DFT results

DFT-r2SCAN predicts that Cr$_{2}$MnPt$_{9}$ in P4/mmm, #123 has a number of electrons in occupied 3d states per Cr atom of 4.9, an occupied Cr 3d band centre relative to E$_{F}$ of -2.06 eV, a number of electrons in occupied 3d states per Mn atom of 5.5, an occupied Mn 3d band centre relative to E$_{F}$ of -2.92 eV, a number of electrons in occupied 5d states per Pt atom of 9.0 and an occupied Pt 5d band centre relative to E$_{F}$ of -3.60 eV. DFT-r2SCAN gives HfZr2NbN in P4/mmm a number of electrons in occupied 5d states per Hf atom of 2.7, an occupied Hf 5d band centre relative to E$_{F}$ of -2.07 eV, a number of electrons in occupied 4d states per Zr atom of 2.9, an occupied Zr 4d band centre relative to E$_{F}$ of -1.92 eV, a number of electrons in occupied 4d states per Nb atom of 4.3 and an occupied Nb 4d band centre relative to E$_{F}$ of -1.27 eV. DFT-r2SCAN predicts that B$_{2}$La$_{3}$N$_{3}$Pd$_{2}$ in I4/mmm, #139 has a number of electrons in occupied 2p states per B atom of 2.0, an occupied B 2p band centre relative to E$_{F}$ of -4.79 eV, a number of electrons in occupied 2p states per N atom of 3.9 and an occupied N 2p band centre relative to E$_{F}$ of -3.73 eV. r2SCAN+rVV10 gives C10H15NO2S in P21 a number of electrons in occupied 2p states per N atom of 4.2, a DOS-weighted average of E − E$_{VBM}$ over occupied N 2p states of -3.17 eV, a number of electrons in occupied 3p states per S atom of 1.9 and a DOS-weighted average of E − E$_{VBM}$ over occupied S 3p states of -6.98 eV. DFT-r2SCAN gives NiNp in Fd$\bar{3}$m, #227 a number of electrons in occupied 6d states per Np atom of 2.8, a DOS-weighted average of E − E$_{VBM}$ over occupied Np 6d states of -2.89 eV, a number of electrons in occupied 5f states per Np atom of 4.3, a DOS-weighted average of E − E$_{VBM}$ over occupied Np 5f states of -1.00 eV, a number of electrons in occupied 3d states per Ni atom of 8.7 and a DOS-weighted average of E − E$_{VBM}$ over occupied Ni 3d states of -2.24 eV. DFT-r2SCAN predicts that BaNbO$_{6}$SrZr in F$\bar{4}$3m, #216 has a number of electrons in occupied 2p states per O atom of 5.0 and an occupied O 2p band centre relative to E$_{F}$ of -5.74 eV. DFT-r2SCAN gives Ba$_{2}$RhZn$_{6}$ in P$\bar{3}$m1, #164 a number of electrons in occupied 5p states per Ba atom of 6.0, an occupied Ba 5p band centre relative to E$_{F}$ of -13.80 eV, a number of electrons in occupied 4d states per Rh atom of 9.0, an occupied Rh 4d band centre relative to E$_{F}$ of -2.12 eV, a number of electrons in occupied 3d states per Zn atom of 10 and an occupied Zn 3d band centre relative to E$_{F}$ of -7.35 eV. r2SCAN+rVV10 gives KSrVSe4 in P21/m a number of electrons in occupied 3p states per K atom of 6.0, a DOS-weighted average of E − E$_{VBM}$ over occupied K 3p states of -13.30 eV, a number of electrons in occupied 3d states per V atom of 3.8, a DOS-weighted average of E − E$_{VBM}$ over occupied V 3d states of -2.26 eV, a number of electrons in occupied 4p states per Se atom of 4.8 and a DOS-weighted average of E − E$_{VBM}$ over occupied Se 4p states of -1.91 eV. r2SCAN+U+rVV10 gives Cl$_{8}$Cu$_{2}$MoTl in P$\bar{1}$, #2 a number of electrons in occupied 3p states per Cl atom of 5.4 and a DOS-weighted average of E − E$_{VBM}$ over occupied Cl 3p states of -3.22 eV. r2SCAN+rVV10 gives AsTe in I4/mmm, #139 a number of electrons in occupied 5p states per Te atom of 3.9 and an occupied Te 5p band centre relative to E$_{F}$ of -3.57 eV. DFT-r2SCAN predicts that Zr6MnGe2 in P-62m has a number of electrons in occupied 4d states per Zr atom of 3.1, an occupied Zr 4d band centre relative to E$_{F}$ of -1.55 eV, a number of electrons in occupied 3d states per Mn atom of 5.7, an occupied Mn 3d band centre relative to E$_{F}$ of -2.39 eV, a number of electrons in occupied 4s states per Ge atom of 1.4 and an occupied Ge 4s band centre relative to E$_{F}$ of -8.70 eV. r2SCAN+rVV10 gives C$_{8}$H$_{24}$N$_{4}$P$_{4}$ in I4$_{1}$/a, #88 a number of electrons in occupied 2p states per N atom of 4.4 and a DOS-weighted average of E − E$_{VBM}$ over occupied N 2p states of -2.49 eV.